DFT results

DFT-PBEsol run on Rb₆Au₄BrCl in I4/mmm (remark: doubtful) finished: static k value = 9
DFT-r2SCAN run on TaVCN in P-3m1 finished: crystal density = 10.54 g cm⁻³, mean nearest-neighbour distance = 2.143 Å, cell parameter a = 2.934 Å, lattice constant c = 10.90 Å, average V-site bond length (6 nearest neighbors) = 2.124 Å
DFT-HSE06 run on CdIr2Sn2 in P-3m1 finished: mean atomic volume = 19 Å³ per atom
DFT-PBEsol run on thortveitite-type scandium digermanate in C2/m finished: mean atomic volume = 12 Å³ per atom
vdW-DF-cx run on VRu2Zn in P4/mmm finished: mean atomic volume = 13 Å³ per atom
DFT-r2SCAN run on RbIF6 in R-3 finished: lowest optical-branch frequency at the BZ center (negative for an imaginary mode) = -86.65 cm^-1, mean clamped-ion dielectric constant = 2.352, polarization-averaged long-wavelength refractive index = 1.534, birefringence Δn (n_e − n_o) = 0.027
DFT-HSE06 run on BaMnWO₆ in P312 finished: heat of formation = -2.3 eV atom⁻¹
DFT-PBEsol run on Gd₂Ni₂GeSi in P6̄m2 finished: crystal density = 8.147 g cm⁻³, mean nearest-neighbour distance = 2.563 Å, cell parameter a = 4.053 Å, lattice constant c = 7.632 Å, average Gd-site bond length (12 nearest neighbors) = 3.019 Å
DFT-PBEsol run on beta-cristobalite-type GeO2 in I-42d, +2.4% uniaxial strain along [001], other dimensions held finished: calculated E_g^dir = 3.938 eV [experimental value: unstrained GeO2 (rutile, P42/mnm): band gap 4.68 eV]
DFT-PBEsol run on MnAlF₅ in Immm finished: maximum local spin moment = 4.267 Bohr magnetons [experimental value: MnAlF5 (phase not stated): ordered moment 4.05 μB (for Mn, 1.2 K)]
r²SCAN+D3(BJ) run on elemental sulfur in C222₁, (001) in-plane biaxial strain of +0.75% finished: ΔE vs. the undeformed cell = 0.069 meV atom⁻¹, average in-plane normal stress (+ tensile, − compressive) = 0.159 GPa
r²SCAN+D3(BJ) run on AgAuN₄Te₂ in P1̄, +1.5% uniaxial strain parallel to [010] (remark: doubtful: the cell isn't fully relaxed) finished: lowest optical-branch frequency at the BZ center (negative for an imaginary mode) = 38.95 cm^-1
DFT-PBEsol run on ScCu₂InO₄ in P3̄m1 finished: mean atomic volume = 13 Å³ per atom
r²SCAN+D3(BJ) run on Mo₂O₂BrCl₇ in P1 (remark: doubtful) finished: hole conductivity effective mass (directional harmonic mean) = 7.733 m_0
DFT-HSE06 run on Ac₄N₂O₃ in C2/m (remark: doubtful: it includes the strain energy of another functional's geometry) finished: heat of formation = -2.3 eV atom⁻¹
DFT-r2SCAN run on MgGa₂GeN₄ in Pm finished: m_e* = 0.20 m_0